r2SCAN predicts that Y2Co3Ni (R-3m) has a formation energy per atom of -0.18 eV/atom.

spin-polarised G0W0@r²SCAN gives In2VTe4 (P-3m1) (start: r²SCAN) an energy of the lowest unoccupied d state above the CBM (G0W0 from r2SCAN) of 2.11 eV.

r²SCAN+rVV10 gives MgZnBi (P-3m1) a density of 6.04 g cm⁻³, an energy above the lowest-energy combination of other phases of 165 meV per atom, a cohesive energy per atom of 2.02 eV/atom and a DOS at the Fermi level of 0.10 per eV per atom.

r²SCAN+rVV10 predicts that Fe4GaSb (P3m1) has a density of 8.58 g cm⁻³, an energy above the lowest-energy combination of other phases of 201 meV per atom, a cohesive energy per atom of 4.15 eV/atom and a DOS at the Fermi level of 0.76 per eV per atom.

r2SCAN predicts that InRhTiO5 (P-1) has an atomic volume of 11.7 Å3/atom.

a test of r²SCAN+U+rVV10's magnetic order (no splitting calculated) gives AgVI3 (R3c) (remark: not an altermagnet) a HSE06 mean altermagnetic band splitting of 0.000 eV.

r²SCAN+U+rVV10 predicts that Cs3MoF8 (I-42m) (remark: the magnetic order is undecided) has a largest atomic magnetic moment of 0.61 μ_B, a μ_0M_s of 0.05 T and an energy by which FM order is favored over the best competing order of 0.0 meV per magnetic atom.

r²SCAN+rVV10 gives Pt3CTe (P-3m1) an atomic volume of 17.8 Å3/atom.

r2SCAN predicts that V2Mo2C3 (C2/m) has a formation energy per atom of -0.35 eV/atom.

r²SCAN+rVV10 gives SnSe7 (P1) an atomic volume of 26.7 Å3/atom.

r²SCAN+rVV10 gives AlNbMoO7 (P21/c) (no spin) a formation energy per atom of -2.65 eV/atom.

r²SCAN+U+rVV10 gives Bi2CuCoO6 (Cm) a magnetic moment per atom of 0.00 Bohr magnetons per atom.

r2SCAN gives BaSrZrO4 (P-1) an atomic volume of 16.1 Å3/atom.

r²SCAN+U+rVV10 gives V(AsO4)F (C2/c) a density of 4.10 g cm⁻³ and an energy above the lowest-energy combination of other phases of 9 meV per atom.

r²SCAN+U gives KCuMnF6 (P42/mmc) a magnetic moment per atom of 0.33 Bohr magnetons per atom.

derived from G0W0@HSE06 predicts that Ruddlesden-Popper dibarium stannate (I4/mmm) has a band gap increase from HSE06 to G0W0 of 0.91 eV.

r2SCAN predicts that VTlH (P-1) has a formation energy per atom of -0.12 eV/atom.

HSE06 with spin-orbit coupling predicts that SrSb2 (P21/m) has a calculated electronic band gap of 0.07 eV.

r²SCAN+U+rVV10 predicts that LiBa3RuMoO9 (P-3m1) has a density of 6.14 g cm⁻³ and an energy above the lowest-energy combination of other phases of -14 meV per atom.

r²SCANh gives tetragonal FeV2O4 a calculated Eg^dir of 1.24 eV, a density of 4.93 g cm⁻³ and an energy above the lowest-energy combination of other phases of -20 meV per atom. When FeV2O4 (spinel, Fd-3m) is measured, the density is 4.89 g/cm³ (X-ray density).

r2SCAN gives the (010) surface of AgZrNSe (Pmn21) an ionization potential of 4.68 eV.

r²SCAN+U+rVV10 predicts that VN2O7 (Pbca) (no spin) has an atomic volume of 13.6 Å3/atom.

r²SCAN+rVV10 predicts that In3AlBi4 (P-42m) has a magnetic moment per atom of 0.00 Bohr magnetons per atom.

r2SCAN predicts that Mn2Rh3O7(OH) (Cm) has a formation energy per atom of -1.33 eV/atom.